{"compound": "MgO6Pb2U", "space_group": "P2_1/c", "method": "r²SCAN", "bulk modulus K [GPa]": 85}
{"compound": "C6H4CuN2O10", "space_group": "C2/c", "method": "r²SCAN+rVV10", "conduction-band effective mass [m₀]": 8.40}
{"compound": "KLiPbSe2", "space_group": "C2/m", "method": "r²SCAN+rVV10", "nearest-neighbour Li–Se distance [angstrom]": 2.54, "nearest-neighbour Pb–Se distance [angstrom]": 2.78, "nearest-neighbour K–Se distance [angstrom]": 3.20}
{"compound": "Pd7SnSe2", "space_group": "I4/mmm", "method": "r²SCAN", "average Bader volume of Pd [Å3]": 17.2, "average Bader volume of Sn [Å3]": 15.8, "average Bader volume of Se [Å3]": 17.0}
{"compound": "CuGe2Mg3Sc3", "space_group": "P-62m", "method": "r²SCAN", "imaginary part of the interband dielectric function at 3 eV": 11, "imaginary part of the interband dielectric function at 5 eV": 8.0}
{"compound": "TiCrPt6", "space_group": "P4/mmm", "method": "r²SCAN", "ρλ figure of merit along the worst transport axis [×10⁻¹⁶ Ω m²]": 13.5, "transport spin polarization [%]": -5}
{"compound": "TiVGeN", "space_group": "P-3m1", "method": "r²SCAN", "ε_1 at 633 nm": -1.5, "imaginary dielectric function ε_2(633 nm)": 22}
{"compound": "C2Zr3", "space_group": "P-3m1", "method": "r²SCAN", "R(450 nm) [%]": 38, "R(550 nm) [%]": 40, "R(633 nm) [%]": 46, "R(650 nm) [%]": 47}